{"formula": "a-SiO2 with 4.1 surface OH sites per nm²", "case": "band of the bend of OH bonded to Si (the lower in wavenumber of 2 such; 2 modes per cell) at the reacting site before the step O-H* + O-HfCl3* → (O)2HfCl2* + HCl (earlier: HfCl4 binds at O-H and loses Cl as HCl), 1.5 nm² surface cell", "xc": "r2SCAN+rVV10", "remark": "not checked against measurements; one small patch, and a learned potential made the glass", "surface-normal component of the infrared intensity per cell [km/mol]": 16}